Computed values

A Mg substitutional on Zn in tetragonal spinel ZnV2O4 (1-in-4 replacement) was studied in r²SCAN (remark: not the ground state; doubtful: the cells may differ in a second way, such as a distortion that only some of them made, so their differences needn't come from the stated change), where its near-Fermi-level density of states (DOS, window half-width ≈ 0.4 eV) equals 0.469 states/eV per atom. Sc4NiPt3Cu4Sn4 (P-43m) was studied in GGA-PBEsol, where its near-Fermi-level density of states (DOS, window half-width ≈ 0.4 eV) equals 0.364 states/eV per atom and its mixing energy relative to ScPtCuSn and ScNiCuSn in the F-43m structure equals 1.199 meV/atom. Within N12, Rh4Sn3Sb (Pm) is found to have a near-Fermi-level density of states (DOS, window half-width ≈ 0.4 eV) of 0.442 states/eV per atom. Within DFT-LDA, the neutral S self-interstitial in NbW3S7Se (P3m1) (supercell of 36 atoms) (remark: doubtful: the cells may differ in a second way, such as a distortion that only some of them made, so their differences needn't come from the stated change) is found to have a near-Fermi-level density of states (DOS, window half-width ≈ 0.4 eV) of 0.216 states/eV per atom.